DFT results

BiRhSe (Pbca) by HSE06 -> computed bandgap energy 0.62 eV
Dy5Mg24 (I-43m) by r2SCAN, Reuss's bound at 300 K -> bulk modulus in the Reuss approximation at T = 300 K from the r2SCAN meta-GGA 39.3 GPa
MgRu (P4/mmm), no spin by r²SCAN -> V/N 15.2 A^3/atom
PtSbAs (P213) by r2SCAN+rVV10 -> compression modulus 138 GPa
L10 FeNi (P4/mmm), (201) surface by r²SCAN -> work function Φ 4.45 eV
WO3 (Cc) by r2SCAN+U -> heat of formation -2.17 eV/atom [lab value: WO3 (monoclinic, P21/c): formation enthalpy = -842.7 kJ/mol (298 K)]
K6MgBr6Cl2 (Fm-3m) by DD-RSH-CAM with spin-orbit coupling -> computed minimum direct energy gap less the fundamental gap with the dielectric-dependent range-separated hybrid DD-RSH-CAM 0.00 eV
Cs3AgMgSe2I2 (I-4m2), (105) surface by r²SCAN -> surface energy γ 0.25 J/m^2